Calculated properties

| Crystal | Symmetry | Method | Result |
|---|---|---|---|
| CoC₂O₄·4H₂O | P1̄, No. 2 | r²SCAN+U+rVV10 | Bader volume averaged over Co sites 9.4 Å3; Bader volume averaged over H sites 1.8 Å3; Bader volume averaged over C sites 4.5 Å3; Bader volume averaged over O sites 16.6 Å3 |
| AcFeSbO6 | P-31c | r²SCAN+U | average Bader charge of Fe 1.98 e; average Bader charge of Ac 2.43 e; average Bader charge of Sb 3.05 e; average Bader charge of O -1.24 e |
| Ir6 Sc5 Zr1 | Immm, No. 71 | r2SCAN meta-GGA | energy width ΔE of the hyperbolic window 0.00 eV; mean imaginary part of the interband dielectric function from 800 to 2500 nm 35 |
| Au2 Sn2 Sr1 | P4/nmm, No. 129 | r2SCAN meta-GGA | imaginary part of the interband dielectric function at 3 eV 12; imaginary part of the interband dielectric function at 5 eV 5.4 |